| Compound | Space group | Case | Method | Remark | Result |
|---|---|---|---|---|---|
| Zn2SSe | P-4m2 | -1% biaxial strain in the (001) plane | LDA | - | energy relative to the unstrained structure 1.395 meV per atom; mean in-plane normal stress in the tension-positive convention -0.975 GPa |
| Y2ScInN4 | I-4m2 | +4.5% biaxial strain in the (001) plane, other dimensions held | MACE-MPA-0 (machine-learned potential) | - | energy relative to the unstrained structure 54.30 meV per atom; mean in-plane normal stress in the tension-positive convention 12.51 GPa |
| NaCl-type TlI | - | (001)-plane biaxial strain: -0.5% | PET-OMat-S (machine-learned potential) | - | energy relative to the unstrained structure 0.255 meV per atom; mean in-plane normal stress in the tension-positive convention -0.183 GPa |
| monoclinic GeSi$_3$C$_3$Sn | Cm | (001)-plane biaxial strain: +1.5% | PET-OMAD-S (machine-learned potential) | - | energy relative to the unstrained structure 5.255 meV per atom; mean in-plane normal stress in the tension-positive convention 4.019 GPa |
| trigonal strontium zirconium niobium oxide Sr$_3$Zr$_2$NbO$_9$ | P$\bar{3}$m1 | +2.25% axial strain in the [11$\bar{2}$0] direction | PET-OMat-S (machine-learned potential) | - | energy relative to the unstrained structure 3.713 meV per atom; uniaxial stress (+ tensile, − compressive) 3.979 GPa |
| hexagonal PrHg$_2$ intermetallic | P6/mmm | under +3.6% shear between [1$\bar{1}$00] and [0001] | SevenNet-0 (machine-learned potential) | not the ground state | energy relative to the unstrained structure 1.820 meV per atom; σ$_{shear}$ 0.609 GPa |
| GeSi3O8 | P2/m | -2.4% uniaxial strain along [100] | PET-OMat-S (machine-learned potential) | - | energy relative to the unstrained structure 4.523 meV per atom; uniaxial stress (+ tensile, − compressive) -7.106 GPa |
| trigonal lithium tin nitride Li$_2$SnN$_2$ | P$\bar{3}$m1 | under +2.25% shear between [0001] and [1$\bar{1}$00] | r2SCAN+rVV10 | - | energy relative to the unstrained structure 1.537 meV per atom; σ$_{shear}$ 2.200 GPa |
| GeSiO4 | P321 | +1% biaxial strain in the (0001) plane | PET-OMat-S (machine-learned potential) | - | energy relative to the unstrained structure 0.701 meV per atom; mean in-plane normal stress in the tension-positive convention 0.659 GPa |
| B20 RuSi | - | +3% strain along the [111] axis, no transverse cell relaxation | GGA-PBEsol | - | energy relative to the unstrained structure 13.52 meV per atom; uniaxial stress (+ tensile, − compressive) 11.35 GPa |
| rhombohedral hafnium zirconium niobium nitride HfZr$_2$Nb$_2$N$_5$ | R3m | (0001)-plane biaxial strain: -1.6% | r²SCAN | doubtful | energy relative to the unstrained structure 8.204 meV per atom |
| tetragonal PbYPS | P4/mmm | (001)-plane biaxial strain: -1.2% | SevenNet-0 (machine-learned potential) | - | energy relative to the unstrained structure 4.214 meV per atom; mean in-plane normal stress in the tension-positive convention -2.365 GPa |
| aluminum nitride AlN | - | (0001)-plane biaxial strain: +1.2% | PBE+D4 | - | energy relative to the unstrained structure 4.044 meV per atom; mean in-plane normal stress in the tension-positive convention 5.294 GPa |
| tetragonal MgCaNH | I4$_1$md | (100)-plane biaxial strain: -1.5% | GGA-PBE | - | energy relative to the unstrained structure 2.927 meV per atom; mean in-plane normal stress in the tension-positive convention -2.361 GPa |
| orthorhombic SnGe$_2$SiO$_8$ | Pmmm | ε$_{biax}$ = +1.5% in the (001) plane, all other strains zero | rigid-ion Morse (force field) | - | energy relative to the unstrained structure 9.555 meV per atom; mean in-plane normal stress in the tension-positive convention 10.06 GPa |
| tetragonal TiBaO$_3$ | - | (110)-plane biaxial strain: -1% | GGA-PBEsol | - | energy relative to the unstrained structure 2.625 meV per atom; mean in-plane normal stress in the tension-positive convention -3.002 GPa |
| orthorhombic barium titanium tin oxide Ba$_3$Ti$_2$SnO$_9$ | Pmm2 | -0.8% axial strain in the [100] direction | rigid-ion Morse (force field) | doubtful | energy relative to the unstrained structure 0.451 meV per atom; uniaxial stress (+ tensile, − compressive) -1.359 GPa |
| zinc-blende GaSb | F-43m | -1.5% uniaxial strain along [111] | rev-vdW-DF2 | - | energy relative to the unstrained structure 1.933 meV per atom; uniaxial stress (+ tensile, − compressive) -1.210 GPa |
| monoclinic lithium gold copper germanide Li$_4$Au$_3$Cu$_3$Ge$_2$ | Cm | (010)-plane biaxial strain: +2.4% | GGA-PBE | doubtful | energy relative to the unstrained structure 7.008 meV per atom |
| monoclinic Mo$_4$S$_4$SeTe$_3$ | Cm | (100)-plane biaxial strain: -0.8% | SevenNet-l3i5+D3(BJ) (machine-learned potential) | - | energy relative to the unstrained structure 1.484 meV per atom; mean in-plane normal stress in the tension-positive convention -1.490 GPa |
| Mg4CuSe5 | I4/mmm | -0.75% biaxial strain in the (001) plane | PET-OMat-S (machine-learned potential) | - | energy relative to the unstrained structure 0.957 meV per atom; mean in-plane normal stress in the tension-positive convention -1.031 GPa |
| wurtzite CuCl | - | ε$_{biax}$ = +2% in the (0001) plane, all other strains zero | GGA-PBE | - | energy relative to the unstrained structure 4.133 meV per atom; mean in-plane normal stress in the tension-positive convention 1.886 GPa |
| orthorhombic platinum palladium silicide PtPdSi$_2$ | Pmc2$_1$ | under +4.5% shear between [010] and [100] | PET-OMAD-S (machine-learned potential) | - | energy relative to the unstrained structure 6.993 meV per atom; σ$_{shear}$ 3.431 GPa |
| rhombohedral PbSi$_5$N$_8$ | R$\bar{3}$m | (0001)-plane biaxial strain: -0.75% | SevenNet-l3i5 (machine-learned potential) | - | energy relative to the unstrained structure 1.938 meV per atom; mean in-plane normal stress in the tension-positive convention -4.360 GPa |
| Th2S3-type Ti$_2$O$_3$ | Pnma | (001)-plane biaxial strain: +3% | GFN1-xTB (tight binding) | - | energy relative to the unstrained structure 15.01 meV per atom; mean in-plane normal stress in the tension-positive convention 8.489 GPa |
| Hg3ZnSe2TeS | Pm | -1% biaxial strain in the (001) plane | MACE-MPA-0 (machine-learned potential) | - | energy relative to the unstrained structure 1.236 meV per atom; mean in-plane normal stress in the tension-positive convention -0.675 GPa |
| trigonal cadmium mercury zinc sulfide CdHgZn$_2$S$_4$ | P3m1 | ε$_{biax}$ = +2.4% in the (0001) plane, all other strains zero | Stillinger-Weber (force field) | - | energy relative to the unstrained structure 14.98 meV per atom; mean in-plane normal stress in the tension-positive convention 4.300 GPa |
| tetradymite-type Sb2SeTe2 | R-3m | -1.5% uniaxial strain along [11-20] | PET-MAD-S 1.6+D3(BJ) (machine-learned potential) | - | energy relative to the unstrained structure 1.119 meV per atom; uniaxial stress (+ tensile, − compressive) -0.769 GPa |
| orthorhombic titanium vanadium silicide TiVSi$_2$ | Pmm2 | ε$_{biax}$ = +2.4% in the (010) plane, all other strains zero | MACE-MPA-0 (machine-learned potential) | - | energy relative to the unstrained structure 15.57 meV per atom; mean in-plane normal stress in the tension-positive convention 7.125 GPa |
| tetragonal LiSr$_4$Mg intermetallic | I422 | (100)-plane biaxial strain: +3% | MACE-MPA-0 (machine-learned potential) | - | energy relative to the unstrained structure 5.339 meV per atom; mean in-plane normal stress in the tension-positive convention 0.637 GPa |
| In5P2Sb3 | R3m | -0.75% biaxial strain in the (11-20) plane | GGA-PBEsol | - | energy relative to the unstrained structure 1.001 meV per atom; mean in-plane normal stress in the tension-positive convention -0.703 GPa |
| monoclinic cobalt nickel silicide Co$_3$Ni$_2$Si$_{10}$ | C2/m | -3% axial strain in the [100] direction | GFN1-xTB (tight binding) | - | energy relative to the unstrained structure 5.405 meV per atom; uniaxial stress (+ tensile, − compressive) -4.048 GPa |